Calculated properties

## amorphous SiO₂ with 4.1 OH/nm², reaction OH* + MeSH → SMe* + H2O (MeSH = methanethiol), at a gas pressure of 10 Pa, in a 1.45 nm² simulation cell
transition-state theory on r²SCAN+rVV10 results
remark: this method missed its lab check on sticking probabilities; one patch of a glass that a learned potential made; the adsorbed and transition states count from slightly different forms of the surface; the reference surface relaxed to a lower form; the slab has a lower form
lg(r_net / s⁻¹) per site, competing pathways excluded, T = 150 °C: -13.3
lg(r_net / s⁻¹) per site, competing pathways excluded, T = 250 °C: -10.9
lg(r_net / s⁻¹) per site, competing pathways excluded, T = 350 °C: -9.2
lg(r_net / s⁻¹) per site, competing pathways excluded, T = 450 °C: -8.0